Relaxed structures from a DFT study of interstitial H near the interface of Hf0.5Zr0.5O2/SiO2 on Si(001)

They can include metastable forms and reference structures, such as a clean host or a free molecule. Learned potentials proposed many of the starting structures, and made any amorphous part.

A periodic cell (H5Hf17O130Si122Zr16, net moment 1 μB), relaxed in r2SCAN:
290
Lattice="10.8885 0 0 0 10.8885 0 1.0861 -0.355 38.0228" pbc="T T T"
O 2.865 2.73 0.149
O 8.331 8.112 0.203
Si 4.042 3.858 0.293
Si 9.473 9.27 0.265
Si 1.604 1.731 0.424
Si 2.02 7.051 0.383
Si 4.12 9.388 0.418
Si 7.217 6.967 0.504
Si 7.525 1.799 0.57
Si 9.199 3.58 0.603
Si 0.258 8.153 1.543
Si 2.845 0.053 1.616
Si 8.501 0.023 1.717
Si 5.69 2.786 1.654
Si 3.044 5.467 1.728
Si 5.65 8.197 1.745
Si 8.329 5.385 1.802
Si 0.117 2.768 1.857
Si 4.289 1.381 2.977
Si 9.804 6.798 3
Si 1.547 9.534 3.001
Si 7.051 9.576 3.048
Si 1.577 4.161 3.075
Si 4.361 6.808 3.133
Si 9.801 1.298 3.197
Si 6.945 4.106 3.162
Si 5.648 0.032 4.385
Si 2.947 2.743 4.378
Si 8.367 2.71 4.444
Si 0.233 5.496 4.444
Si 2.931 8.194 4.39
Si 8.423 8.172 4.37
Si 5.665 5.472 4.537
Si 0.276 10.842 4.496
Si 1.626 1.378 5.791
Si 7 1.367 5.786
Si 4.27 4.086 5.805
Si 9.752 4.097 5.778
Si 7.078 6.843 5.808
Si 1.587 6.851 5.787
Si 4.304 9.549 5.766
Si 9.754 9.503 5.798
Si 8.382 0.003 7.118
Si 0.235 2.736 7.135
Si 5.658 2.737 7.142
Si 2.93 5.478 7.139
Si 5.682 8.198 7.141
Si 2.972 0.025 7.163
Si 8.414 5.457 7.167
Si 0.225 8.166 7.167
Si 4.336 1.387 8.528
Si 9.737 1.368 8.479
Si 1.582 4.122 8.498
Si 7.021 4.091 8.502
Si 4.315 6.817 8.496
Si 9.765 6.814 8.542
Si 1.591 9.536 8.503
Si 7.047 9.554 8.51
Si 11.08 -0.011 9.833
Si 2.98 2.794 9.842
Si 5.714 0.033 9.876
Si 8.37 2.716 9.856
Si 5.67 5.455 9.866
Si 11.12 5.452 9.893
Si 2.972 8.189 9.862
Si 8.389 8.184 9.883
Si 1.589 1.388 11.078
Si 9.707 4.092 11.204
Si 1.61 6.829 11.226
Si 7.009 6.825 11.229
Si 4.372 9.544 11.207
Si 7.047 1.371 11.292
Si 4.34 4.117 11.281
Si 9.73 9.545 11.269
Si 2.988 0.095 12.416
Si 11.096 2.668 12.438
Si 2.993 5.529 12.619
Si 8.357 5.469 12.582
Si 5.699 8.19 12.64
Si 11.134 8.185 12.584
Si 8.352 -0.028 12.694
Si 5.7 2.742 12.668
Si 1.561 4.053 13.725
Si 1.691 9.614 13.763
Si 4.302 1.326 13.944
Si 9.816 1.331 13.919
Si 9.752 6.827 13.931
Si 7.031 4.136 14.046
Si 4.277 6.932 14.071
Si 7.022 9.497 14.153
Si 2.648 2.526 15.088
Si 10.963 5.202 15.072
Si 0.576 0.193 15.177
Si 8.764 2.978 15.17
Si 3.306 8.795 15.243
Si 5.872 5.783 15.345
Si 5.123 10.417 15.251
Si 8.26 7.868 15.45
O 1.584 1.402 15.616
O 9.874 4.095 15.674
O 7.089 6.781 15.784
H 0.865 5.835 16.151
O 3.075 3.308 16.448
O 8.228 2.179 16.496
O 11.223 10.275 16.587
H 5.404 -0.039 16.651
O 2.528 8.698 16.716
O 5.134 5.442 16.761
O 8.945 8.16 16.922
Si 1.313 9.396 17.562
O 6.448 3.498 17.815
Si 7.876 2.75 17.963
Si 2.575 3.4 17.986
O 10.033 5.962 17.951
O 1.062 4.035 18.06
Si 5.323 4.623 18.134
Si 9.806 7.553 18.166
O 11.255 8.266 18.225
O 9.203 3.549 18.467
Si 10.494 4.551 18.617
O 2.574 1.944 18.658
O 3.833 4.208 18.656
O 1.969 10.292 18.738
O 7.53 1.546 18.966
O 6.018 5.457 19.332
Si 1.976 0.783 19.597
O 9.014 7.794 19.585
O 11.307 1.197 19.901
O 10.708 4.791 20.193
O 6.5 10.316 20.215
Si 7.446 0.694 20.306
O 8.962 0.345 20.727
Si 6.392 5.12 20.872
O 2.779 0.659 20.979
Si 10.336 1.061 21.161
O 7.793 4.358 21.174
Si 9.202 8.033 21.185
Hf 5.957 8.665 21.184
H 7.186 2.589 21.519
O 5.253 4.127 21.5
O 6.375 6.601 21.538
O 6.887 1.649 21.582
O 10.38 8.991 21.556
O 3.326 5.839 21.694
Zr 9.79 4.54 21.87
O 10.054 2.479 21.961
O 9.315 6.612 22.029
O 4.157 8.35 22.012
O 7.838 8.568 21.964
O 1.571 7.751 22.172
O 2.838 3.203 22.267
Si 3.88 4.424 22.274
O 10.976 0.316 22.438
Si 3.028 7.241 22.438
O 4.991 -0.104 22.713
Hf 3.214 1.088 22.874
O 11.336 4.849 23.201
Zr 0.668 9.264 23.17
Zr 7.604 6.733 23.387
O 2.512 10.042 23.439
Hf 6.428 0.997 23.703
O 1.563 1.848 23.844
O 4.904 2.237 23.826
O 6.476 5.093 23.838
O 3.809 4.711 23.912
Hf 10.426 1.595 24.045
O 8.334 2.044 23.99
O 8.875 4.927 23.976
O 3.339 7.247 24.095
O 5.9 7.653 24.146
Zr 4.483 9.286 24.091
Hf 1.872 3.838 24.256
O 11.475 7.836 24.715
O 10.58 -0.22 24.828
Zr 10.444 6.021 24.854
O 8.762 7.488 24.872
O 6.297 10.19 24.852
Zr 7.511 3.687 25.043
Hf 5.042 5.992 25.033
O 3.75 0.477 25.211
O 10.957 3.163 25.342
O 1.416 5.511 25.556
O 6.574 1.68 25.69
O 5.618 4.117 25.943
O 2.688 3.072 26.011
Hf 2.166 7.373 26.036
O 3.712 8.818 26.028
Zr 4.559 2.312 26.07
O 6.732 6.278 26.383
O 3.785 6.094 26.59
O 8.612 9.734 26.627
O 9.779 5.996 26.719
Zr 6.793 10.625 26.817
O 1.444 0.811 26.946
Hf 8.295 7.585 26.88
O 1.24 9.131 26.931
Zr 3.018 10.481 26.947
Hf 10.509 10.461 26.861
O 7.995 3.736 26.968
O 9.922 1.495 27.104
Hf 0.91 2.745 27.23
O 4.784 0.708 27.5
O 6.48 8.771 27.645
Zr 6.471 4.875 27.917
O 1.877 6.911 28.11
O 4.962 3.333 28.21
O 9.922 7.913 28.178
O 7.344 1.042 28.287
O 10.379 3.923 28.307
O 2.251 3.768 28.426
Hf 8.861 2.502 28.468
Zr 3.268 5.524 28.555
O 7.984 6.14 28.634
Hf 9.915 5.854 28.88
O 5.185 6.304 28.939
O 2.764 9.682 28.952
O 10.588 10.348 28.957
Zr 11.686 8.523 29.073
Zr 5.647 1.736 29.319
O 0.906 1.869 29.452
O 7.254 3.43 29.483
Hf 5.752 8.262 29.475
O 5.424 10.417 29.819
O 3.725 1.457 29.978
O 11.088 6.913 30.227
Hf 2.363 2.93 30.307
O 9.248 1.893 30.371
O 2.974 5.052 30.472
O 7.354 8.151 30.476
Hf 3.58 10.317 30.605
Zr 10.873 0.497 30.689
O 9.515 4.687 30.832
O 4.372 8.403 30.963
O 0.901 9.36 30.995
O 5.806 2.519 31.345
Zr 7.891 3.246 31.498
O 1.967 0.853 31.708
O 1.029 3.695 31.709
Si 10.555 4.504 32.046
Si 7.697 8.397 32.035
O 3.454 3.322 32.21
O 7.068 4.959 32.171
Hf 11.157 7.853 32.24
O 9.164 7.849 32.296
O 9.866 0.118 32.406
O 2.38 7.197 32.358
O 7.457 9.952 32.381
Si 4.814 2.583 32.635
Zr 2.497 5.162 32.568
O 7.766 1.7 32.73
O 11.202 5.805 32.739
O 3.217 9.822 32.781
O 6.492 7.604 32.881
Si 8.381 0.243 33.025
O 4.282 1.093 33.03
Hf 4.053 7.937 33.045
Si 2.764 0.462 33.094
O 4.727 5.94 33.066
O 9.755 3.578 33.153
Si 6.372 5.948 33.208
O 5.435 3.322 33.952
O 11.196 8.715 34.026
O 1.938 0.759 34.416
O 2.428 5.204 34.531
O 8.216 0.054 34.645
O 7.19 5.831 34.614
Si 9.98 3.426 34.812
O 3.406 7.625 34.908
O 11.506 2.867 35.152
O 8.786 2.497 35.34
O 9.261 7.46 35.338
O 3.479 2.548 35.43
O 9.64 4.901 35.371
Si 1.956 1.946 35.534
Si 5.105 2.808 35.479
Si 2.44 6.466 35.545
Si 10.754 8.141 35.458
O 6.189 1.581 35.639
Si 8.494 6.052 35.571
Si 7.798 1.241 35.659
O 11.821 6.987 35.842
O 5.437 3.827 36.712
O 10.807 9.236 36.689
O 1.868 1.266 37.004
O 2.88 5.898 37.004
O 7.881 5.988 37.074
O 8.163 0.783 37.156
H 5.855 9.604 37.23
H 10.773 3.65 37.298
O 4.124 7.897 37.965

A periodic cell (H5Hf17O130Si122Zr16, charge +1), relaxed in HSE06:
290
Lattice="10.8885 0 0 0 10.8885 0 1.0861 -0.355 38.0228" pbc="T T T"
O 2.857 2.722 0.152
O 8.324 8.11 0.211
Si 4.027 3.851 0.309
Si 9.46 9.269 0.279
Si 1.598 1.725 0.431
Si 2.005 7.055 0.398
Si 4.105 9.385 0.424
Si 7.207 6.972 0.515
Si 7.509 1.8 0.586
Si 9.178 3.573 0.621
Si 2.833 0.051 1.619
Si 0.244 8.153 1.553
Si 8.483 0.019 1.721
Si 5.674 2.783 1.664
Si 3.028 5.463 1.732
Si 5.635 8.196 1.747
Si 8.315 5.385 1.806
Si 0.105 2.763 1.857
Si 4.274 1.378 2.978
Si 9.79 6.796 3
Si 1.535 9.535 3.001
Si 7.036 9.573 3.048
Si 1.561 4.158 3.073
Si 4.349 6.803 3.131
Si 9.788 1.294 3.192
Si 6.93 4.107 3.159
Si 5.634 0.03 4.379
Si 2.933 2.741 4.371
Si 8.355 2.71 4.43
Si 0.219 5.494 4.437
Si 2.919 8.193 4.378
Si 8.409 8.169 4.363
Si 5.652 5.469 4.533
Si 0.264 10.84 4.489
Si 1.613 1.376 5.779
Si 6.987 1.369 5.768
Si 4.257 4.083 5.792
Si 9.737 4.095 5.762
Si 7.065 6.84 5.796
Si 1.575 6.851 5.771
Si 4.29 9.546 5.752
Si 9.741 9.502 5.784
Si 2.959 0.022 7.145
Si 8.37 0.006 7.092
Si 0.22 2.735 7.113
Si 5.644 2.732 7.123
Si 2.92 5.479 7.115
Si 8.402 5.454 7.149
Si 0.214 8.165 7.148
Si 5.668 8.197 7.12
Si 4.323 1.38 8.507
Si 9.724 1.369 8.453
Si 1.572 4.122 8.463
Si 7.006 4.088 8.476
Si 4.301 6.817 8.471
Si 9.755 6.814 8.517
Si 1.579 9.534 8.482
Si 7.036 9.556 8.474
Si 5.704 0.022 9.845
Si 11.065 -0.011 9.802
Si 8.355 2.714 9.825
Si 2.963 2.795 9.805
Si 5.656 5.454 9.832
Si 2.96 8.187 9.837
Si 8.377 8.194 9.843
Si 11.118 5.451 9.855
Si 1.573 1.391 11.039
Si 4.322 4.115 11.237
Si 9.702 4.096 11.153
Si 1.598 6.826 11.197
Si 6.995 6.837 11.178
Si 4.369 9.533 11.18
Si 9.714 9.549 11.234
Si 7.035 1.361 11.254
Si 2.986 0.102 12.36
Si 11.07 2.667 12.393
Si 8.366 5.499 12.506
Si 11.117 8.187 12.541
Si 5.681 2.735 12.607
Si 2.982 5.521 12.582
Si 5.691 8.171 12.619
Si 8.337 -0.033 12.663
Si 1.537 4.05 13.673
Si 1.689 9.616 13.691
Si 4.29 1.327 13.896
Si 9.791 1.338 13.884
Si 7.039 4.153 13.919
Si 9.734 6.84 13.899
Si 4.276 6.896 14.053
Si 7.012 9.486 14.123
Si 2.623 2.52 15.026
Si 10.944 5.204 15.018
Si 0.569 0.193 15.095
Si 8.73 3.021 15.09
Si 3.301 8.78 15.162
Si 5.105 10.409 15.191
Si 5.902 5.726 15.287
Si 8.235 7.858 15.44
O 1.574 1.39 15.572
O 9.846 4.109 15.622
O 7.063 6.771 15.758
H 0.826 5.829 16.116
O 8.079 2.314 16.416
O 3.046 3.334 16.375
O 11.186 10.234 16.481
H 5.369 -0.063 16.6
O 2.515 8.674 16.634
O 5.292 5.202 16.709
O 8.889 8.122 16.945
Si 1.282 9.362 17.442
Si 2.562 3.411 17.906
Si 7.917 2.691 17.959
O 1.073 4.073 18.032
O 10.002 5.941 17.978
O 11.251 8.234 18.141
O 6.452 3.349 18.188
Si 5.349 4.543 18.16
Si 9.802 7.534 18.152
O 9.241 3.499 18.436
O 2.51 1.937 18.533
O 3.829 4.168 18.618
Si 10.5 4.531 18.599
O 1.905 10.278 18.619
O 7.811 1.322 18.806
O 5.946 5.528 19.312
Si 1.92 0.768 19.445
O 9.114 7.798 19.633
O 11.271 1.189 19.854
O 6.706 10.09 19.928
Si 7.571 0.535 20.157
O 10.708 4.725 20.187
O 2.793 0.623 20.785
Si 6.374 5.169 20.833
O 8.996 0.281 20.872
H 6.148 2.1 21.128
Si 10.389 1.044 21.175
O 7.824 4.553 21.157
Si 9.295 7.995 21.231
Hf 6.083 8.733 21.219
O 6.851 1.475 21.351
O 5.269 4.112 21.461
O 6.323 6.635 21.534
O 3.346 5.837 21.677
O 10.394 9.016 21.683
Zr 9.773 4.508 21.84
O 4.225 8.328 21.949
O 10.059 2.439 21.997
O 7.907 8.485 21.984
O 9.42 6.596 22.088
O 1.651 7.822 22.135
O 2.75 3.268 22.172
Si 3.873 4.406 22.227
O 11.224 0.373 22.395
Si 3.087 7.251 22.389
O 5.852 10.075 22.621
Hf 2.919 1.152 22.672
O 4.784 1.627 23.071
O 11.294 4.858 23.201
Zr 0.767 9.29 23.174
Zr 7.615 6.641 23.34
O 2.708 10.084 23.393
Hf 6.496 0.899 23.582
O 1.534 1.967 23.867
O 3.857 4.618 23.88
O 6.439 5.062 23.858
O 8.316 1.968 24.023
O 8.844 4.895 23.954
Hf 10.418 1.645 24.069
O 3.38 7.241 24.052
O 5.93 7.637 24.139
Zr 4.543 9.198 24.068
Hf 1.859 3.923 24.277
O 11.474 7.886 24.668
O 10.621 -0.185 24.801
Zr 10.409 6.055 24.794
O 8.726 7.445 24.823
Zr 7.435 3.675 25.045
O 6.102 10.321 25.028
Hf 5.031 5.992 25.062
O 6.234 1.959 25.323
O 3.616 0.762 25.415
O 10.927 3.19 25.357
O 1.383 5.587 25.507
O 5.544 4.208 26.045
Hf 2.138 7.421 26.046
O 3.666 8.897 25.95
O 2.637 3.205 26.052
Zr 4.476 2.4 26.315
O 6.709 6.3 26.395
O 3.74 6.182 26.589
O 8.572 9.725 26.6
O 9.784 6.027 26.677
Hf 8.305 7.559 26.854
O 1.217 9.169 26.921
Zr 2.989 10.544 26.939
Zr 6.722 10.53 26.936
Hf 10.474 10.491 26.858
O 1.394 0.844 27.012
O 7.924 3.708 26.954
O 9.884 1.517 27.084
Hf 0.882 2.777 27.249
O 4.82 0.697 27.566
O 6.47 8.735 27.702
Zr 6.462 4.885 27.943
O 1.833 6.938 28.099
O 7.316 1.078 28.225
O 9.908 7.921 28.17
O 4.969 3.292 28.266
O 10.345 3.949 28.293
O 2.245 3.795 28.448
Hf 8.84 2.519 28.471
Zr 3.217 5.567 28.573
O 7.987 6.136 28.607
Hf 9.921 5.883 28.882
O 5.156 6.288 28.941
O 10.563 10.367 28.945
O 2.746 9.699 28.951
Zr 11.66 8.561 29.071
Zr 5.663 1.697 29.389
O 0.886 1.909 29.483
O 7.253 3.443 29.496
Hf 5.732 8.231 29.541
O 5.432 10.415 29.845
O 3.728 1.465 29.986
O 11.079 6.951 30.214
Hf 2.361 2.952 30.328
O 9.221 1.885 30.351
O 2.937 5.1 30.465
O 7.342 8.131 30.512
Hf 3.557 10.327 30.61
Zr 10.859 0.514 30.686
O 9.534 4.689 30.838
O 4.349 8.414 30.977
O 11.77 9.388 30.979
O 5.82 2.516 31.366
Zr 7.901 3.272 31.515
O 1.961 0.865 31.7
O 1.049 3.718 31.736
Si 10.569 4.52 32.06
Si 7.708 8.408 32.063
O 3.483 3.374 32.18
O 7.059 4.969 32.18
O 9.174 7.863 32.298
Hf 11.164 7.879 32.257
O 9.873 0.144 32.393
O 2.385 7.222 32.383
O 7.478 9.968 32.378
Si 4.813 2.606 32.646
Zr 2.505 5.195 32.585
O 7.792 1.72 32.712
O 11.218 5.83 32.722
O 3.215 9.848 32.774
O 6.501 7.622 32.907
Si 8.394 0.264 33.027
O 4.258 1.125 33.02
Si 2.751 0.484 33.095
O 4.732 5.974 33.072
Hf 4.05 7.962 33.091
O 9.765 3.603 33.162
Si 6.376 5.963 33.224
O 5.422 3.336 33.964
O 11.179 8.731 34.035
O 1.922 0.777 34.41
O 2.431 5.236 34.526
O 8.219 0.077 34.638
O 7.194 5.839 34.62
Si 9.985 3.438 34.829
O 3.404 7.642 34.929
O 11.508 2.88 35.162
O 8.788 2.503 35.328
O 9.258 7.465 35.339
O 3.474 2.546 35.425
O 9.634 4.909 35.38
Si 1.951 1.949 35.546
Si 5.099 2.809 35.493
Si 10.743 8.154 35.471
O 6.19 1.589 35.622
Si 8.491 6.061 35.587
Si 2.433 6.483 35.563
Si 7.798 1.255 35.664
O 11.816 7.002 35.829
O 5.427 3.817 36.725
O 10.797 9.236 36.703
O 1.87 1.26 37.004
O 2.861 5.91 37.013
O 7.873 6 37.08
O 8.156 0.805 37.157
H 5.834 9.596 37.231
H 10.733 3.628 37.305
O 4.106 7.897 37.977

A periodic cell (H5Hf17O130Si122Zr16, charge +1), relaxed in HSE06:
290
Lattice="10.8885 0 0 0 10.8885 0 1.0861 -0.355 38.0228" pbc="T T T"
O 2.856 2.725 0.153
O 8.323 8.113 0.212
Si 4.027 3.854 0.309
Si 9.46 9.271 0.28
Si 1.598 1.728 0.434
Si 2.004 7.057 0.399
Si 4.104 9.387 0.426
Si 7.208 6.975 0.518
Si 7.509 1.804 0.588
Si 9.179 3.577 0.623
Si 2.834 0.054 1.622
Si 0.245 8.158 1.554
Si 8.485 0.023 1.723
Si 5.674 2.788 1.666
Si 3.029 5.467 1.732
Si 5.636 8.201 1.749
Si 8.317 5.389 1.809
Si 0.106 2.769 1.858
Si 4.275 1.383 2.98
Si 9.792 6.801 3.001
Si 1.536 9.539 3.003
Si 7.037 9.578 3.05
Si 1.562 4.164 3.074
Si 4.35 6.808 3.132
Si 9.79 1.299 3.193
Si 6.931 4.111 3.162
Si 5.636 0.036 4.38
Si 2.934 2.747 4.372
Si 8.357 2.715 4.431
Si 0.221 5.499 4.439
Si 2.921 8.198 4.38
Si 8.411 8.175 4.365
Si 0.266 -0.042 4.491
Si 5.655 5.476 4.534
Si 1.615 1.383 5.781
Si 6.99 1.374 5.77
Si 4.259 4.089 5.793
Si 9.74 4.101 5.763
Si 7.068 6.847 5.798
Si 1.578 6.857 5.772
Si 9.743 9.508 5.786
Si 4.293 9.552 5.754
Si 2.962 0.029 7.146
Si 8.374 0.013 7.095
Si 0.224 2.742 7.115
Si 5.647 2.74 7.123
Si 2.922 5.486 7.117
Si 8.405 5.461 7.15
Si 0.217 8.172 7.149
Si 5.672 8.204 7.122
Si 4.327 1.389 8.507
Si 9.727 1.376 8.455
Si 1.574 4.13 8.466
Si 7.009 4.095 8.477
Si 4.304 6.824 8.473
Si 9.758 6.821 8.518
Si 1.582 9.541 8.482
Si 7.04 9.563 8.478
Si 5.709 0.033 9.846
Si 11.069 -0.004 9.803
Si 8.359 2.723 9.826
Si 2.969 2.803 9.805
Si 5.661 5.463 9.834
Si 2.965 8.196 9.838
Si 8.382 8.199 9.845
Si 11.12 5.461 9.857
Si 1.579 1.398 11.037
Si 4.327 4.123 11.239
Si 9.703 4.106 11.156
Si 1.602 6.836 11.197
Si 7 6.843 11.182
Si 4.373 9.544 11.18
Si 9.719 9.556 11.235
Si 7.04 1.371 11.256
Si 2.991 0.112 12.364
Si 11.078 2.676 12.388
Si 8.369 5.504 12.516
Si 11.123 8.197 12.543
Si 5.687 2.746 12.613
Si 2.987 5.532 12.58
Si 5.697 8.185 12.616
Si 8.343 -0.024 12.662
Si 1.541 4.061 13.669
Si 1.694 9.627 13.696
Si 4.295 1.337 13.9
Si 9.803 1.346 13.877
Si 7.041 4.159 13.934
Si 9.743 6.849 13.901
Si 4.281 6.912 14.046
Si 7.018 9.498 14.124
Si 2.628 2.536 15.024
Si 10.949 5.21 15.02
Si 0.578 0.207 15.1
Si 8.742 3.02 15.09
Si 3.305 8.789 15.165
Si 5.11 10.418 15.195
Si 5.904 5.749 15.287
Si 8.247 7.87 15.439
O 1.579 1.407 15.574
O 9.851 4.116 15.622
O 7.075 6.784 15.754
H 0.831 5.827 16.122
O 8.116 2.285 16.414
O 3.043 3.365 16.366
O 11.199 10.253 16.49
H 5.376 -0.053 16.603
O 2.515 8.675 16.635
O 5.271 5.263 16.711
O 8.901 8.131 16.945
Si 1.294 9.378 17.449
Si 7.917 2.705 17.943
Si 2.576 3.427 17.904
O 10.024 5.962 18
O 6.453 3.377 18.105
O 1.078 4.069 18.052
Si 5.351 4.566 18.145
Si 9.808 7.554 18.162
O 11.253 8.264 18.162
O 9.237 3.519 18.422
O 2.571 1.945 18.516
O 3.833 4.199 18.611
Si 10.503 4.537 18.604
O 1.938 10.29 18.619
O 7.783 1.371 18.835
O 5.969 5.515 19.314
Si 1.984 0.784 19.439
O 9.1 7.825 19.634
O 11.348 1.239 19.852
O 6.716 10.107 19.96
Si 7.614 0.529 20.162
O 10.69 4.714 20.198
O 9.092 0.222 20.743
O 2.852 0.627 20.782
Si 6.372 5.134 20.837
Si 10.43 1.03 21.137
O 7.774 4.385 21.151
Si 9.259 7.987 21.238
Hf 6.081 8.732 21.226
H 7.086 2.421 21.295
O 6.953 1.461 21.404
O 5.234 4.138 21.469
O 6.388 6.61 21.521
O 3.292 5.828 21.672
O 10.367 8.969 21.744
Zr 9.76 4.485 21.848
O 4.234 8.293 21.948
O 10.039 2.406 21.97
O 9.339 6.552 22.04
O 7.891 8.506 22.013
O 1.65 7.839 22.13
O 2.731 3.258 22.175
Si 3.843 4.407 22.221
O 11.237 0.353 22.37
Si 3.073 7.244 22.388
O 5.799 10.103 22.601
Hf 2.949 1.155 22.67
O 4.782 1.684 23.174
O 11.273 4.835 23.203
Zr 0.766 9.287 23.187
Zr 7.599 6.637 23.367
O 2.718 10.085 23.389
Hf 6.481 0.892 23.594
O 1.532 1.942 23.856
O 3.831 4.623 23.875
O 6.434 5.044 23.858
Hf 10.416 1.63 24.044
O 8.307 1.98 24.007
O 8.834 4.891 23.968
O 3.365 7.232 24.052
O 5.913 7.62 24.131
Zr 4.527 9.191 24.074
Hf 1.85 3.9 24.28
O 11.473 7.866 24.673
O 10.612 -0.19 24.794
Zr 10.4 6.039 24.813
O 8.73 7.445 24.833
O 6.1 10.279 25.009
Zr 7.432 3.657 25.056
Hf 5.015 5.97 25.053
O 10.922 3.16 25.35
O 3.621 0.724 25.432
O 6.297 1.875 25.419
O 1.372 5.563 25.514
O 2.636 3.176 26.045
O 5.542 4.172 26.02
Hf 2.131 7.403 26.048
O 3.655 8.875 25.958
Zr 4.481 2.367 26.313
O 6.698 6.288 26.39
O 3.733 6.153 26.586
O 8.57 9.727 26.597
O 9.772 6.017 26.689
Hf 8.29 7.561 26.862
O 1.208 9.155 26.924
Hf 10.47 10.486 26.86
Zr 6.724 10.554 26.913
O 1.392 0.829 27.014
O 7.925 3.713 26.96
Zr 2.982 10.52 26.956
O 9.881 1.51 27.097
Hf 0.879 2.762 27.251
O 4.814 0.678 27.582
O 6.466 8.752 27.697
Zr 6.453 4.878 27.941
O 1.831 6.931 28.101
O 7.314 1.073 28.239
O 9.894 7.914 28.174
O 4.969 3.278 28.258
O 10.345 3.943 28.296
O 2.245 3.784 28.446
Hf 8.836 2.515 28.48
Zr 3.213 5.559 28.577
O 7.97 6.133 28.608
Hf 9.906 5.874 28.887
O 5.149 6.287 28.936
O 10.558 10.358 28.945
O 2.74 9.685 28.962
Zr 11.65 8.551 29.074
Zr 5.658 1.688 29.395
O 0.882 1.899 29.482
O 7.247 3.441 29.501
Hf 5.728 8.235 29.534
O 5.428 10.413 29.864
O 3.721 1.459 29.99
O 11.071 6.94 30.214
Hf 2.354 2.945 30.329
O 9.218 1.882 30.358
O 2.934 5.087 30.467
O 7.335 8.13 30.511
Hf 3.553 10.321 30.619
Zr 10.852 0.506 30.689
O 9.524 4.684 30.84
O 4.345 8.406 30.976
O 11.756 9.378 30.981
O 5.812 2.513 31.369
Zr 7.892 3.266 31.52
O 1.951 0.856 31.704
O 1.04 3.711 31.735
Si 10.561 4.513 32.061
Si 7.7 8.401 32.063
O 3.472 3.364 32.187
O 7.054 4.963 32.186
O 9.166 7.854 32.298
Hf 11.156 7.87 32.26
O 9.866 0.137 32.395
O 2.379 7.213 32.381
O 7.472 9.96 32.384
Si 4.804 2.599 32.65
Zr 2.496 5.186 32.589
O 7.783 1.712 32.714
O 11.211 5.822 32.724
O 3.206 9.84 32.777
O 6.494 7.615 32.907
Si 8.387 0.257 33.031
O 4.252 1.116 33.021
Si 2.743 0.476 33.099
O 4.725 5.966 33.075
Hf 4.045 7.953 33.089
O 9.758 3.597 33.164
Si 6.37 5.957 33.229
O 5.416 3.329 33.965
O 11.174 8.726 34.035
O 1.917 0.772 34.415
O 2.424 5.232 34.529
O 8.214 0.073 34.643
O 7.188 5.837 34.625
Si 9.979 3.435 34.831
O 3.398 7.639 34.928
O 11.502 2.876 35.164
O 8.782 2.501 35.33
O 9.254 7.463 35.341
O 3.469 2.542 35.427
O 9.629 4.906 35.38
Si 1.946 1.945 35.55
Si 5.094 2.805 35.496
Si 10.739 8.151 35.474
O 6.185 1.586 35.627
Si 8.487 6.059 35.59
Si 2.429 6.48 35.564
Si 7.793 1.252 35.668
O 11.811 6.999 35.831
O 5.424 3.817 36.724
O 10.795 9.236 36.702
O 1.867 1.259 37.008
O 2.86 5.911 37.014
O 7.872 5.999 37.084
O 8.153 0.806 37.161
H 5.834 9.599 37.233
H 10.732 3.636 37.307
O 4.106 7.899 37.978
